Mg/W co-substituted wurtzite AlN with cation-site fractions of 12.5% Mg and 4.17% W, stress-free, one quasi-random Al40Mg6W2N48 cell | PBEsol (remark: the same calculation in r2SCAN+rVV10 missed its lab check) | ε_∞ perpendicular to c: 4.94 | ε_zz^∞ (z ∥ c): 5.39
In-doped wurtzite Al0.67Sc0.33N with In on 12.5% of cation sites, stress-free, one quasi-random Al26Sc16In6N48 cell | HSE06 (remark: the same calculation in r2SCAN+rVV10 missed its lab check) | ε_∞ perpendicular to c: 4.95 | ε_zz^∞ (z ∥ c): 5.19
wurtzite GaN with Zn on 16.7% of the cation sites and Zr on 16.7% of the cation sites, stress-free, one quasi-random Ga32Zn8Zr8N48 cell | r²SCAN+rVV10 (remark: this method missed its lab check) | ε_∞ perpendicular to c: 6.11 | ε_zz^∞ (z ∥ c): 6.26
wurtzite AlN with silicon substituted on 6.25% of cation sites and a compensating cation-vacancy concentration of 2.08% of cation sites, stress-free, one quasi-random Al44Si3N48 cell | LDA (remark: the same calculation in r2SCAN+rVV10 missed its lab check) | ε_∞ perpendicular to c: 4.47 | ε_zz^∞ (z ∥ c): 4.68